Computed values

crystal	space group	case	theory	work function [eV]
(110)-oriented SrLa2 surface	I4/mmm, No. 139	13.2 Å film	r²SCAN	2.64